1. CoPt2Cu (C2/m): MACE-MPA-0 (machine-learned potential) volume 13.9 Å³ per atom